Calculated properties

With BEEF-vdW, we obtain for the (100) monoclinic Sc5SnTe5 surface [C2/m] (12.2 Å thick film) (remark: doubtful: it includes the strain energy of another functional's geometry) a γ_surf of 0.9 J m-2.
With PET-OMat-S (machine-learned potential), we obtain for the (0001) rhombohedral Fe6Ga surface [R-3m] (17.1 Å thick film) a γ_surf of 2.9 J m-2.
Calculations on the (110) surface of PtNiCu3 [Imm2] (4.2 Å film) with AM05 (remark: doubtful: it includes the strain energy of another functional's geometry) yield a γ_surf of 2.1 J m-2.
Calculations on the (001) tetragonal Cs2MgCl4 surface [I4/mmm] (8.4 Å thick film) with PET-MAD-S 1.6 (machine-learned potential) yield a γ_surf of 0.1 J m-2.